orthorhombic Zn₅In₄As₄Te₅ (Imm2) by HSE06 → calculated smallest direct gap 1.19 eV
Ta4Si2Te5S3 (P1) by HSE06 → calculated smallest direct gap 0.50 eV
cubic Cs₂AgNdCl₆ (Fm3̄m) by HSE06 (remark: 4f levels left out) → calculated smallest direct gap 5.30 eV
rhombohedral BiIn(BO₃)₂ (R3̄) by HSE06 → calculated smallest direct gap 5.43 eV, calculated energy gap including spin-orbit interaction 4.34 eV, volumetric mass density 6.27 g/cm³, formation energy with respect to competing phases 11 meV/atom
triclinic Rb₄MgO₃ (P1̄) by HSE06 → calculated smallest direct gap 3.61 eV, calculated energy gap including spin-orbit interaction 3.58 eV
monoclinic Y₂SeS₂ (C2/c) by HSE06 → calculated smallest direct gap 3.35 eV, calculated energy gap including spin-orbit interaction 3.05 eV
trigonal ordered Ga₀.₇₅Al₀.₂₅Sb₀.₂₅As₀.₇₅ (P3m1) by HSE06 → calculated smallest direct gap 0.60 eV, calculated energy gap including spin-orbit interaction 0.36 eV
orthorhombic TbLuBr₃ (Pbam) by HSE06 (remark: 4f levels left out) → calculated smallest direct gap 1.24 eV
monoclinic PS (P2₁/c) by HSE06 → calculated smallest direct gap 3.30 eV
trigonal TaO₂F (P3₁21) by HSE06 → calculated smallest direct gap 4.86 eV, calculated energy gap including spin-orbit interaction 4.59 eV, volumetric mass density 6.43 g/cm³, formation energy with respect to competing phases -60 meV/atom; vs experimental value: TaO2F (Pm-3m): optical gap = 4.1 eV (powder, diffuse reflectance)
orthorhombic Zr₂N₂Te (Immm) by HSE06 → calculated smallest direct gap 1.27 eV, calculated energy gap including spin-orbit interaction 1.08 eV
cubic NbPtAl (F4̄3m) by HSE06 → calculated smallest direct gap 0.68 eV
tetragonal GaAs (P4₂/mnm) by HSE06 → calculated smallest direct gap 1.39 eV, calculated energy gap including spin-orbit interaction 1.23 eV; vs experimental value: GaAs (F-43m): band gap = 1.35 eV (direct); GaAs (cubic, F-43m): band gap = 1.42 eV (direct)
orthorhombic BiOF (Pbcm) by HSE06 → calculated smallest direct gap 4.46 eV; vs experimental value: BiOF (P4/nmm): band gap = 3.4 eV
tetragonal CaWO₄ (I4₁/a) by SCAN → calculated smallest direct gap 4.66 eV
tetragonal In₂Se₂S (I4₁/amd) by HSE06 → calculated smallest direct gap 1.49 eV
monoclinic PdGaF₇ (C2/c) by r2SCAN+rVV10 → calculated smallest direct gap 0.80 eV
monoclinic Li₄Sr₃Si₂N₆ (C2/m) by PBE0 → calculated smallest direct gap 4.11 eV, calculated energy gap including spin-orbit interaction 3.85 eV, volumetric mass density 3.78 g/cm³, formation energy with respect to competing phases 69 meV/atom
ThNiSn (F-43m) by r2SCANh → calculated smallest direct gap 0.87 eV, volumetric mass density 9.68 g/cm³, formation energy with respect to competing phases -138 meV/atom
rhombohedral Sb₂TeSe₂ (R3m) by HSE06 → calculated smallest direct gap 0.65 eV, calculated energy gap including spin-orbit interaction 0.33 eV
CsAgHfTe3 (Cmcm) by HSE06 → calculated smallest direct gap 0.36 eV
rhombohedral TlLuF₆ (R3̄) by HSE06 → calculated smallest direct gap 6.29 eV
orthorhombic Cs₆Rb₃Al₃H₄F₁₄ (Immm) by HSE06 → calculated smallest direct gap 5.00 eV, calculated energy gap including spin-orbit interaction 4.99 eV
monoclinic ordered Ac₂Te₀.₅S₂.₅ (Cc) by HSE06 → calculated smallest direct gap 2.88 eV